First-principles data

## InGa2AlSb4 in I-42m, Si substituting for Al, 1 in 5
rSCAN results
remark: doubtful: it includes the strain energy of another functional's geometry
substitution energy E_sub: 1.3 eV

## cubic Laves phase Cr2Ti, Rh_Ti, 1 out of 8
DFT (LDA) results
remark: doubtful: it includes the strain energy of another functional's geometry
substitution energy E_sub: 0.5 eV

## orthorhombic AlYGeO5 in Pbam, Cd_Al, 1 out of 4
DFT-r2SCAN results
remark: doubtful
substitution energy E_sub: 8.4 eV

## orthorhombic SnPb3S4 in Pmn2_1, N_S (site 2 of 3), 1 out of 16
DFT-HSE06 results
remark: doubtful: it includes the strain energy of another functional's geometry
substitution energy E_sub: 3.4 eV

## tetragonal Sn6Ru4Y in I-42m, In_Sn (site 1 of 2), 1 out of 18
DFT (LDA) results
remark: doubtful: it includes the strain energy of another functional's geometry
substitution energy E_sub: 0.8 eV

## cubic NiLiK2F6 in Fm-3m, Sr_K, 1 out of 6
DFT-PBEsol results
substitution energy E_sub: -4.3 eV

## tetragonal WTa in P4/nmm, Pb_Ta, 1 out of 16
TM results
remark: doubtful: it includes the strain energy of another functional's geometry
substitution energy E_sub: 2.3 eV

## palmierite-type Nb2Ba3O8, Ta_Nb, 1 out of 4
PET-OMat-S+D3(BJ) (machine-learned potential) results
substitution energy E_sub: -0.9 eV

## tetragonal IrNbTa2 in P4_2/mmc, Pt_Ir, 1 out of 8
DFT (LDA) results
remark: doubtful: it includes the strain energy of another functional's geometry
substitution energy E_sub: 0.1 eV

## monoclinic PtBaAs2O8 in C2/m, Sn_As, 1 out of 6
SOGGA results
remark: doubtful: it includes the strain energy of another functional's geometry
substitution energy E_sub: 1.4 eV

## spinel ZnGa2O4 in Fd-3m, W substituting for Zn, 1 in 4
DFT-HSE06 results
remark: doubtful: it includes the strain energy of another functional's geometry
substitution energy E_sub: 6.2 eV

## tetragonal Al3Pd2Nb in P4/mmm, Hf_Nb, 1 out of 4
DFT-r2SCAN results
substitution energy E_sub: -0.2 eV

## rhombohedral MoBaO3 in R-3m, Ce_Ba, 1 out of 7
OFR2 results
substitution energy E_sub: 0.9 eV

## monoclinic Al6Co5 in C2/m, Cd_Al (12-fold site), 1 out of 18
rev-vdW-DF2 results
remark: doubtful: it includes the strain energy of another functional's geometry
substitution energy E_sub: 2.0 eV

## A15 AuV3, Na_Au, 1 out of 8
DFT-HSE06 results
substitution energy E_sub: 4.8 eV

## TiZnIn2 in P4/mmm, Ga substituting for Zn, 1 in 8
DFT-PBEsol results
substitution energy E_sub: 0.1 eV

## cubic Laves phase Co2Nb, Lu_Nb, 1 out of 8
DFT (LDA) results
remark: doubtful: it includes the strain energy of another functional's geometry
substitution energy E_sub: 1.4 eV

## triclinic AlZnSiN3 in P1, Pb_Al, 1 out of 6
SOGGA11 results
remark: doubtful: it includes the strain energy of another functional's geometry
substitution energy E_sub: 7.0 eV

## A15 RhNb3, Ta_Nb, 1 out of 24
DFT (LDA) results
remark: doubtful: it includes the strain energy of another functional's geometry
substitution energy E_sub: -0.1 eV

## triclinic Pb4SSe3 in P-1, Te_S, 1 out of 4
DFT-PBEsol results
substitution energy E_sub: 0.5 eV

## CuGe2As3 in Cm, S substituting for As (next to 2 Cu and 2 Ge), 1 in 15
DFT (LDA) results
substitution energy E_sub: -0.4 eV

## orthorhombic SnSiGe2 in Pmc2_1, Al_Sn (site 2 of 2), 1 out of 8
DFT-HSE06 results
remark: doubtful: it includes the strain energy of another functional's geometry
substitution energy E_sub: 0.1 eV

## hexagonal Zr4C2SbAs in P-6m2, Zn_As, 1 out of 4
DFT-PBEsol results
substitution energy E_sub: 2.2 eV

## YBiO3 in C2/c, Zn substituting for Bi, 1 in 8
DFT-PBEsol results
substitution energy E_sub: 1.5 eV